First-principles data

Calculations on LaInO3 (P63/mmc) (at 8 GPa) with DFT (r2SCAN) yield an a-axis lattice constant of 3.776 Å, a c-axis lattice parameter of 12.09 Å, a calculated density of 6.710 g/cm^3, an average nearest-neighbour interatomic distance of 2.141 Å, a shortest In–neighbor distance in the first coordination shell of 2.046 Å and a longest In–neighbour distance in the first coordination sphere of 2.180 Å.
Calculations on Hf3S3SeTe2 (P31m) with rVV10 yield a Hill-averaged shear modulus G<sub>H</sub> of 21.03 GPa, an isotropic Young's modulus in the Voigt–Reuss–Hill (VRH) scheme of 52.11 GPa, an elastic constant C<sub>11</sub> of 105.2 GPa, an elastic constant C<sub>12</sub> of 22.25 GPa and an elastic constant C<sub>13</sub> of 10.74 GPa.